optB88-vdW//rev-vdW-DF2 gives ligand detachment from adsorbed Ir(cyclo[CCHCHCHCH])(cod) to form Ir(cod)* and cyclo[CCHCHCHCH]* on Ir(100) (cod: 1,5-cyclooctadiene) (remark: this method puts whole depositions too far uphill; an adsorbate's ring lies on the surface, and has nearly left its metal) an energy change of the surface reaction, each species adsorbed on its own of 0.23 eV.
optB88-vdW//rev-vdW-DF2 predicts that the Al(CH₃)₂Cl* + NiCl₂* → Al(CH₃)₂Cl₂* + NiCl* step on the (110) surface of NiAl with mixed Al/Ni termination (remark: this method puts whole depositions too far uphill) has an energy change of the surface reaction, each species adsorbed on its own of 0.10 eV.